- Ca5BaSi2O2 (space group Imm2): DFT (r2SCAN) average distance between Ba and its 2 nearest neighbours 2.639 angstrom